Calculated properties

At the ωB97X-D3(BJ) level, the transition state of the gas-phase oxidative addition RhH(PF3)3 + SiH4 → RhH2(SiH3)(PF3)3 (singlet path, step 2 of 2) shows a Si–H distance (bond broken in the reaction) of 1.57 Å, a Mayer bond order (MBO) of the Si–H bond cleaved during the reaction of 0.66, a Rh–Si distance (bond formed in the reaction) of 2.73 Å, a Rh-Si Mayer bond order (bond formed by the reaction) of 0.37, a Rh–H distance (bond formed in the reaction) of 1.77 Å and a Rh-H Mayer bond order (bond formed by the reaction) of 0.32.